Simulation summary

When bis(acetylacetonato)dicarbonylruthenium adsorbed on a full inhibitor layer of butanethiol (bound by BuSH → C4H9S* + ½ H2; 6.1 per nm²), less one molecule per cell, on Cu(111) (clean surface) (1.48 nm² cell, gas at 10 Pa) is calculated with transition-state theory on optB88-vdW//r2SCAN+rVV10 (remark: not checked against measurements; with estimated vibrations), the log10 θ_eq of the intact molecule at 250 °C, neglecting reactions is -4.0.

We ran transition-state theory on ωB97M-V//r2SCAN+rVV10 on H2 adsorbed on a full inhibitor layer of butanoic acid (bound by nPrCOOH + OH* → C4H7O2* + H2O; 0.7 per nm²) on methylated amorphous SiO2 (a model of SiOCH), with 2.8 Si-CH3 and 1.4 OH per nm² (1.45 nm² cell, gas at 10 Pa) (remark: r2SCAN+rVV10 missed its lab check on layers' densities and losses; one patch of a glass that a learned potential made; the slab may have a lower form) and found that its log10 θ_eq of the intact molecule at 250 °C, neglecting reactions is -6.7.

We ran transition-state theory on ωB97M-V//r2SCAN+rVV10 on tricarbonyl(trimethylenemethane)ruthenium adsorbed on HfO₂(1̄11) (monoclinic, chlorinated, terminal Cl 2.3/nm², bridging Cl 6.9/nm²) (1.31 nm² cell, gas at 10 Pa) (remark: not checked against measurements; includes the strain of a crowded layer) and found that its log10 θ_eq of the intact molecule at 250 °C, neglecting reactions is -8.3.

We ran transition-state theory on rev-vdW-DF2//r2SCAN+rVV10 on tetraisopropoxohafnium adsorbed on a full inhibitor layer of aniline (bound by aniline → C6H6N* + ½ H2; 2.7 per nm²) on bare W(110) (1.48 nm² cell, gas at 10 Pa) (remark: not checked against measurements; with estimated vibrations) and found that its log10 θ_eq of the intact molecule at 250 °C, neglecting reactions is -5.6.

We ran transition-state theory on r2SCAN+rVV10 on MoCl5 adsorbed on a full inhibitor layer of methanesulfonic acid (bound by MeSO3H → CH3SO3* + ½ H2; 5.6 per nm²) on bare TiN(100) (1.78 nm² cell, gas at 10 Pa) (remark: not checked against measurements; the adsorbed precursor is ionized, so this holds only at about one per cell; with estimated vibrations) and found that its log10 θ_eq of the intact molecule at 400 °C, neglecting reactions is -5.8.

When Mo(C6H6)2 adsorbed on a full inhibitor layer of acetylacetone (enol) (bound by Hacac + NH2* → C5H7O2* + NH3; 3.4 per nm²), less one molecule per cell, on amorphous Si₃N₄ with 4.3 NH₂ and 4.3 NH per 100 Å² of surface (1.16 nm² cell, gas at 10 Pa) is calculated with transition-state theory on HSE06-D3(BJ)//r2SCAN+rVV10 (remark: not checked against measurements; a structure isn't fully relaxed; one patch of a glass that a learned potential made; the slab has a lower form; with estimated vibrations), the log10 θ_eq of the intact molecule at 250 °C, neglecting reactions is -6.4.

We ran transition-state theory on r2SCAN+rVV10 on HfCl4 adsorbed on a full inhibitor layer of butanethiol (bound by BuSH → C4H9S* + ½ H2; 5.7 per nm²), less one molecule per cell, on Ru(0001)-(2×2)-O (0.25 ML, hcp sites) (1.76 nm² cell, gas at 10 Pa) (remark: not checked against measurements; the reference layer relaxed to a lower form; with estimated vibrations) and found that its log10 θ_eq of the intact molecule at 250 °C, neglecting reactions is -10.0.

When MoO2Cl2 adsorbed on Si(100)-(2×1):NH₂,H (one pair per dimer, NH₂ confined to one side of the dimer row) (1.18 nm² cell, gas at 10 Pa) is calculated with transition-state theory on HSE06-D3(BJ)//r2SCAN+rVV10 (remark: not checked against measurements), the log10 θ_eq of the intact molecule at 250 °C, neglecting reactions is -3.0.

We ran transition-state theory on rev-vdW-DF2//r2SCAN+rVV10 on bis(ethylcyclopentadienyl)ruthenium adsorbed on a-Al₂O₃ with 7.2 F/nm² (1.11 nm² cell, gas at 10 Pa) (remark: not checked against measurements; one patch of a glass that a learned potential made; the slab has a lower form) and found that its log10 θ_eq of the intact molecule at 250 °C, neglecting reactions is -3.6.

We ran transition-state theory on r2SCAN+rVV10 on HfCl4 adsorbed on a full inhibitor layer of aniline (bound by aniline → C6H6N* + ½ H2; 3.9 per nm²) on Mo(110), with half a layer of O in threefold hollows (2×1) (1.82 nm² cell, gas at 10 Pa) (remark: not checked against measurements; with estimated vibrations) and found that its log10 θ_eq of the intact molecule at 250 °C, neglecting reactions is -8.5.

When MoO2Cl2 adsorbed on hydroxyl-covered hexagonal La₂O₃(0001) (OH coverage 10.0 nm⁻²) (1.20 nm² cell, gas at 10 Pa) is calculated with transition-state theory on HSE06-D3(BJ)//r2SCAN+rVV10 (remark: not checked against measurements; includes a surface proton's move; the slab has a lower form; the surface has many forms, and lower ones may exist), the log10 θ_eq of the intact molecule at 250 °C, neglecting reactions is 0.0.